Within LDA, a (0001) film of Rh₂Ni₃ (thickness ≈ 10 Å, indexed as {111} in the underlying cubic cell, Co substituted for the outermost Ni) is found to have a net moment of 1.13 μB per atom.
In₃AsS₂ (No. 71) was studied in HSE06, where its density of states within about 0.4 eV of the Fermi level equals 0.217 states/eV per atom.
Nb₃WCN₃ (No. 156) was studied in PBEsol, where its bulk modulus equals 350 GPa.
Ga substituting for Al (site 1 of 2) in Mg2Al3B10 (P6/mmm) (8.33% Ga) was studied in PBEsol, where its density of states within about 0.4 eV of the Fermi level equals 0.112 states/eV per atom.
A neutral O vacancy in LaGaOSe2 (Pca21) (40-atom cell, from the pure elements) was studied in PBEsol, where its defect formation energy equals 5.30 eV.
the (100) SrCuSF surface (No. 129) (slab thickness = 9.7 Å) was studied in HSE06, where its electron affinity equals 1.85 eV.
Fe substituting for Ir (site 1 of 2) in Sc4Ir3Ni (I4/mmm) (1 in 12) was studied in PET-OMat-S (machine-learned potential), where its substitution energy equals 1.90 eV.
PbSnS₂ (No. 166) was studied in TM (remark: doubtful: the k-points may have missed a band edge, or a crossing of bands), where its calculated gap between filled and empty levels equals 0.104 eV.
the (100) ThCuAsO surface (No. 129) (slab thickness = 3.9 Å) was studied in N12-SX, where its calculated smallest direct gap equals 0.360 eV.
BaAuGe₂ (No. 63) was studied in PET-MAD-S 1.6 (machine-learned potential), where its energy of formation equals -0.58 eV per atom.
Within r2SCAN, Cd_Si in ditantalum silicide (No. 140) (1 in every 8 substituted) is found to have a substitution energy of 3.71 eV.
NaAl₂TaO₆ (No. 148) was studied in PBEsol, where its volume equals 11.0 Å³ per atom.
Within PBEsol, the (100) BaZnBiSb surface (No. 139) (slab thickness = 6.8 Å) is found to have a calculated band gap of 0.00 eV.
Within HSE12, BaPt₄In₆ (No. 121) is found to have a calculated band gap of 0.00 eV.
ZrTiN₂ (No. 141) was studied in r2SCAN+SOC, where its density of states within about 0.4 eV of the Fermi level equals 0.424 states/eV per atom.
Within vdW-DF2, the (101̄0) Sr₂Au₃Al₆ surface (No. 189) (slab thickness = 20.6 Å) is found to have a work function of 2.76 eV.